a-HfO2 with F coverage of 6.7 nm⁻², F atom (bonded to C; one of 6 alike) of intact adsorbed hexafluoroacetylacetone (enol), coverage 0.84 per nm² by HSE06 ΔSCF on r2SCAN+rVV10 geometries (remark: not checked against measurements; one small patch, and a learned potential made the glass; the surface is metastable, as it has a lower form; a bond of the surface opens) -> core-level F 1s binding-energy shift (relative to F bonded to C in gaseous Hhfac, a mean over 6 such atoms) -0.93 eV
Al2O3 (amorphous, 7.2 surface OH per nm²), F atom (bonded to Ta; one of 4 alike) of intact adsorbed TaF5, coverage 0.90 per nm² by PBEsol ΔSCF on r2SCAN+rVV10 geometries (remark: not checked against measurements; one small patch, and a learned potential made the glass; the surface is metastable, as it has a lower form; a bond of the surface opens) -> core-level F 1s binding-energy shift (relative to F bonded to Ta in gaseous TaF5, a mean over 5 such atoms) -3.56 eV